HSE06 on r²SCAN geometries gives an O atom (neighbours Ga at 1.87 Å (which has 4 O), In at 2.14 Å (5 O), In at 2.20 Å (4 O); 3.39 Å from the defect) at an O vacancy holding one H (charge 0; as H on metal; the missing O was bonded to 1 In, 1 Ga and 1 Zn; nearest metals Zn at 1.7 Å, Ga at 1.9 Å, In at 2.8 Å, Ga at 3.2 Å and Zn at 3.7 Å) in low-density a-InGaZnO4 (ρ = 4.75 g/cm³) (remark: a learned potential made the glass; it may ionize in a larger cell; this form is never the stable one in HSE06) a s contribution to the local spin moment in the PAW sphere of 0.010 electrons and an on-site p spin magnetisation within the PAW radius of 0.032 electrons.

HSE06 on r²SCAN geometries gives an O atom (neighbours Ga at 1.87 Å (which has 3 O), Zn at 2.08 Å (5 O), In at 2.12 Å (6 O), In at 2.28 Å (6 O); 3.2 Å from the defect) at an O vacancy (charge +1; the missing O was bonded to 1 In, 1 Ga and 1 Zn; nearest metals Ga at 1.9 Å, Zn at 2.4 Å, In at 2.5 Å, Zn at 2.9 Å and In at 3.5 Å) in amorphous In-Ga-Zn oxide (In:Ga:Zn = 4:2:3) (remark: a learned potential made the glass; it may ionize in a larger cell; this form is never the stable one in HSE06) a s contribution to the local spin moment in the PAW sphere of 0.006 electrons and an on-site p spin magnetisation within the PAW radius of 0.038 electrons.

LAK on r²SCAN geometries gives a Zn atom (neighbours O at 1.89, 1.92, 2.02 and 2.16 Å; nearest metal Zn at 2.66 Å; 2.46 Å from the defect) at an O vacancy (charge +1; the missing O was bonded to 1 In and 2 Zn; nearest metals In at 1.4 Å, Zn at 2.5 Å, Zn at 2.8 Å, In at 3.0 Å and Zn at 3.2 Å) in amorphous In-Ga-Zn-O (In:Ga:Zn = 2:1:3) (remark: a learned potential made the glass; this form is never the stable one in HSE06) a s contribution to the local spin moment in the PAW sphere of -0.002 electrons, an on-site p spin magnetisation within the PAW radius of -0.001 electrons and an atomic d spin population ρd within the PAW radius of 0.007 electrons.

LAK on r²SCAN geometries predicts that an O atom (neighbours Ga at 1.87 Å (which has 4 O), In at 2.10 Å (4 O), In at 2.25 Å (6 O); 3.1 Å from the defect) at an O vacancy holding one H (charge 0; as H on metal; the missing O was bonded to 2 In, 1 Ga and 1 Zn; nearest metals In at 1.9 Å, In at 2.0 Å, In at 2.6 Å, In at 2.8 Å and Ga at 3.4 Å) in amorphous In-Ga-Zn oxide (In:Ga:Zn = 2:3:1) (remark: a learned potential made the glass; this form is never the stable one in HSE06) has a s contribution to the local spin moment in the PAW sphere of 0.008 electrons and an on-site p spin magnetisation within the PAW radius of 0.089 electrons.

LAK on r²SCAN geometries gives an O atom (neighbours Ga at 1.87 Å (which has 4 O), Zn at 1.93 Å (4 O), In at 2.06 Å (3 O); 3.46 Å from the defect) at an O vacancy (charge +1; the missing O was bonded to 1 In, 1 Ga and 2 Zn; nearest metals In at 1.8 Å, Zn at 2.4 Å, Zn at 2.4 Å, Ga at 2.7 Å and Zn at 3.4 Å) in amorphous In-Ga-Zn oxide (In:Ga:Zn = 1:1:2) (remark: a learned potential made the glass; this form is never the stable one in HSE06) a s contribution to the local spin moment in the PAW sphere of 0.004 electrons and an on-site p spin magnetisation within the PAW radius of 0.061 electrons.

LAK on r²SCAN geometries gives a Zn atom (neighbours O at 1.93, 1.96 and 2.02 Å; nearest metal Zn at 2.99 Å; 2.16 Å from the defect) at an O vacancy (charge +1; the missing O was bonded to 1 In, 1 Ga and 2 Zn; nearest metals Ga at 1.8 Å, Zn at 2.2 Å, In at 2.5 Å, Zn at 2.6 Å and Zn at 3.2 Å) in amorphous In-Ga-Zn-O (In:Ga:Zn = 1:1:4) (remark: a learned potential made the glass; this form is never the stable one in HSE06) a s contribution to the local spin moment in the PAW sphere of 0.019 electrons, an on-site p spin magnetisation within the PAW radius of 0.020 electrons and an atomic d spin population ρd within the PAW radius of 0.007 electrons.

LAK on r²SCAN geometries predicts that a Zn atom (neighbours O at 2.00, 2.00, 2.02 and 2.36 Å; nearest metal Zn at 2.73 Å; 2.25 Å from the defect) with the most spin in its sphere at an O vacancy (charge +1; the missing O was bonded to 4 Zn; nearest metals Zn at 1.8 Å, Zn at 2.2 Å, Zn at 2.2 Å, Zn at 2.5 Å and Zn at 3.3 Å) in amorphous oxide of Ga and Zn in the atomic ratio 1:2 (remark: a learned potential made the glass; it may ionize in a larger cell; this form is never the stable one in HSE06) has a s contribution to the local spin moment in the PAW sphere of 0.044 electrons, an on-site p spin magnetisation within the PAW radius of 0.025 electrons and an atomic d spin population ρd within the PAW radius of 0.011 electrons.

HSE06 on r²SCAN geometries gives an O atom (neighbours Ga at 1.85 Å (which has 3 O), In at 2.09 Å (4 O), In at 2.10 Å (6 O); 2.98 Å from the defect) at an O vacancy (charge +1; the missing O was bonded to 1 In, 1 Ga and 1 Zn; nearest metals Ga at 1.9 Å, Zn at 2.1 Å, Zn at 2.6 Å, In at 3.0 Å and Ga at 3.7 Å) in amorphous In-Ga-Zn oxide (In:Ga:Zn = 2:1:2) (remark: a learned potential made the glass; this form is never the stable one in HSE06) a s contribution to the local spin moment in the PAW sphere of 0.007 electrons and an on-site p spin magnetisation within the PAW radius of 0.054 electrons.